Calculated properties

(Ga, W) co-doped rutile TiO2 with 2 Ga and 1 W on Ti sites in 8 formula units (lowest-energy configuration in the search, zero-stress geometry, symmetry C2, a ≤ b along the parent rutile axes) was studied in r2SCAN+rVV10 (remark: not checked against measurements), where its lattice parameter along the a axis equals 4.590 Å, its lattice constant b equals 4.590 Å, its cell parameter along the c axis equals 2.961 Å, its V/Z equals 31.19 Å³ and its largest deviation of α, β or γ from 90° equals 1.1 °.

Within r2SCAN, zinc-substituted zincblende GaN with a cation-site dopant fraction of 12.5% balanced by vacancies at 4.17% of the nitrogen positions (fully relaxed, single Ga42Zn6N46 SQS) (remark: not checked against measurements) is found to have a cell parameter a of 4.528 Å.

Within r2SCAN, a random fcc Cu0.75Ag0.25 alloy is found to have a cell length a of 3.730 Å, a mean first-neighbor Ag-Ag distance of 2.741 Å, a mean Ag-Cu bond length of 2.677 Å and a mean first-neighbor Cu-Cu distance of 2.604 Å.

a rutile cell of 8 TiO2 formula units in which tellurium replaces 3 of the titanium atoms (one quasi-random supercell, fully relaxed lattice, C2 symmetry, parent rutile axes a ≤ b) was studied in r2SCAN+rVV10 (remark: not checked against measurements), where its lattice parameter along the a axis equals 4.839 Å, its lattice constant b equals 4.839 Å, its cell parameter along the c axis equals 3.117 Å, its V/Z equals 36.42 Å³ and its largest deviation of α, β or γ from 90° equals 3.4 °.